Q: What does hybrid DFT (HSE06) give for a B–B defect pair (BSi–BSi) in hafnon (hafnium silicate) (charge -1, spin 1/2, about C1 symmetry, nucleus: O with 1 B at 1.63 Å and 2 Hf at 2.31 to 2.32 Å, with the most spin) (remark: this charge is never the stable one)?
A: The p-orbital spin population in the atom's PAW sphere is 0.681 electrons.

Q: What does hybrid DFT (HSE06) give for Ca on Ga's site next to a vacancy of N in wurtzite GaN (P63mc) (charge +1, spin 1/2, about Cs symmetry, nucleus: N with 4 Ga at 1.90 to 1.97 Å, 1.9 Å from the atom with the most spin, mean of 2 alike)?
A: The p-orbital spin population in the atom's PAW sphere is 0.021 electrons.

Task: estimate the hybrid DFT (HSE06) result for C on B's site next to a vacancy of B in BN (F-43m) (charge -1, spin 1/2, about Cs symmetry, nucleus: N with 3 B at 1.51 to 1.52 Å, with the most spin).
Answer: p-orbital spin population in the atom's PAW sphere 0.470 electrons

Task: estimate the hybrid DFT (HSE06) result for an Al–N defect pair (AlHf–NO) in HfO2 (hafnium oxide) (Pca21, No. 29) (charge -1, spin 1/2, on the O site with 3 Hf at a mean 2.10 Å, about C1 symmetry, nucleus: O with 3 Hf at 2.04 to 2.14 Å, 2.88 Å from the atom with the most spin) (remark: the electron may be partly the host's own).
Answer: p-orbital spin population in the atom's PAW sphere 0.015 electrons

Q: What does hybrid DFT (HSE06) give for Rh at the Si position (RhSi) in β-silicon nitride (P63/m, No. 176) (charge -2, spin 3/2, about Cs symmetry, nucleus: N with 2 Si at 1.64 Å and 1 Rh at 2.04 Å, 2.04 Å from the atom with the most spin, mean of 2 alike)?
A: The p-orbital spin population in the atom's PAW sphere is 0.066 electrons.

Q: What does hybrid DFT (HSE06) give for a B–Sc defect pair (BMg–ScMg) in rock salt magnesium oxide (charge -1, spin 1/2, about Cs symmetry, nucleus: O with 5 Mg at 1.96 to 2.06 Å, 2.73 Å from the atom with the most spin, mean of 2 alike)?
A: The p-orbital spin population in the atom's PAW sphere is 0.021 electrons.

Q: What does hybrid DFT (HSE06) give for Cr on Ti's site in anatase TiO2 (I41/amd) (charge +2, spin 1, about Cs symmetry, nucleus: O with 1 Cr at 1.62 Å and 2 Ti at 2.18 to 2.30 Å, 1.62 Å from the atom with the most spin) (remark: a lower, rearranged state exists; the ground state is unsure)?
A: The p-orbital spin population in the atom's PAW sphere is -0.138 electrons.

Q: What does hybrid DFT (HSE06) give for Cl on O's site next to Sc on Zr's site in monoclinic ZrO2 (P21/c) (charge +1, spin 1/2, on the O site with 3 Zr at a mean 2.09 Å, about C1 symmetry, nucleus: O with 3 Zr at 2.04 to 2.17 Å, 2.65 Å from the atom with the most spin) (remark: this charge is never the stable one)?
A: The p-orbital spin population in the atom's PAW sphere is 0.043 electrons.

Task: estimate the hybrid DFT (HSE06) result for a Hf–Cu defect pair (Hf(Si)–Cu(i)) in α-quartz silica (P3221, No. 154) (charge 0, spin 1/2, about C1 symmetry, nucleus: O with 1 Si at 1.59 Å and 1 Hf at 1.93 Å, 4.04 Å from the atom with the most spin) (remark: this charge is never the stable one).
Answer: p-orbital spin population in the atom's PAW sphere 0.002 electrons

Q: What does hybrid DFT (HSE06) give for Cu on Ge's site in rutile GeO2 (P42/mnm) (charge -2, spin 1/2, about C2h symmetry, nucleus: O with 2 Ge at 1.82 to 1.83 Å and 1 Cu at 1.95 Å, 1.95 Å from the atom with the most spin, mean of 2 alike)?
A: The p-orbital spin population in the atom's PAW sphere is 0.046 electrons.

Task: estimate the hybrid DFT (HSE06) result for a Ca–Y defect pair (CaAl–YAl) in wurtzite aluminum nitride (charge +1, spin 1, about Cs symmetry, nucleus: N with 3 Al at 1.90 to 1.95 Å and 1 Ca at 2.21 Å, with the most spin, mean of 2 alike).
Answer: p-orbital spin population in the atom's PAW sphere 0.495 electrons

Task: estimate the hybrid DFT (HSE06) result for Se at the O position (SeO) in corundum (alumina) (charge +1, spin 1/2, about C2 symmetry, nucleus: O with 4 Al at 1.83 to 2.11 Å, 2.77 Å from the atom with the most spin, mean of 2 alike) (remark: this charge is never the stable one).
Answer: p-orbital spin population in the atom's PAW sphere 0.011 electrons

Task: estimate the hybrid DFT (HSE06) result for an Ag–F defect pair (AgZn–FO) in zincite (zinc oxide) (charge +1, spin 1/2, about Cs symmetry, nucleus: O with 4 Zn at 1.94 to 2.04 Å, 3.04 Å from the atom with the most spin).
Answer: p-orbital spin population in the atom's PAW sphere 0.011 electrons

Task: estimate the hybrid DFT (HSE06) result for a Be–Li defect pair (BeGa–LiGa) in β-gallium oxide (charge 0, spin 1/2, on the Ga site with 4 O at a mean 1.84 Å and the Ga site with 4 O at a mean 1.84 Å, about C1 symmetry, nucleus: O with 1 Be at 1.65 Å and 2 Ga at 1.86 to 2.06 Å, 2.32 Å from the atom with the most spin).
Answer: p-orbital spin population in the atom's PAW sphere 0.276 electrons

Task: estimate the hybrid DFT (HSE06) result for a N–vacancy defect pair (NO–VO) in ZrSiO4 (zirconium silicate) (I41/amd, No. 141) (charge +2, spin 1/2, about Cs symmetry, nucleus: O with 1 Si at 1.63 Å and 2 Zr at 2.13 to 2.31 Å, 2.72 Å from the atom with the most spin, mean of 2 alike).
Answer: p-orbital spin population in the atom's PAW sphere 0.025 electrons

Task: estimate the hybrid DFT (HSE06) result for a Ga–vacancy defect pair (GaHf–VO) in HfZrO4 (HZO) (Pc, No. 7) (polar orthorhombic phase, Hf and Zr in alternate (001) planes, charge +2, spin 1/2, on the O site with 2 Hf and 1 Zr at a mean 2.11 Å, about C1 symmetry, nucleus: O with 1 Hf at 2.07 Å, 2 Zr at 2.07 to 2.19 Å and 1 Ga at 2.37 Å, 2.71 Å from the atom with the most spin).
Answer: p-orbital spin population in the atom's PAW sphere 0.029 electrons